DFT results

Crystal, Space group, System, Functional, Result
BiZn(OH)Te₂·5H₂O, Cm, -, DFT-HSE06, calculated least direct gap 2.00 eV
Mg₂Ti₃C₂O₃, R3̄m, -, DFT-r2SCAN, formation energy -2.12 eV per atom
ScFeC2, P4/nmm, -, DFT-r2SCAN, formation energy -0.29 eV per atom
chalcopyrite copper aluminium disulphide, I4̄2d, carriers: electrons, "full matrix elements in PBEsol, on HSE06's bands", electron mobility from full matrix elements 510 cm²/(V s)